Simulation summary

With LDA, we obtain for the (11-20) surface of Cs2K2CdP2 (R-3m) (14.4 Å film) an ionization energy of 2.8 eV.